First-principles data

P on Cd's site in Mg3CdTe4 (P-43m) (an ordered alloy) was studied in HSE06, where its distance from the P atom to its nearest neighbour, Te (charge +2) equals 2.61 Å, its displacement of the P atom from the lattice site (charge +2) equals 0.01 Å, its distance from the P atom to its nearest neighbour, Te (charge +1) equals 2.70 Å, its displacement of the P atom from the lattice site (charge +1) equals 0.01 Å, its distance from the P atom to its nearest neighbour, Te (charge 0) equals 2.69 Å and its displacement of the P atom from the lattice site (charge 0) equals 0.58 Å.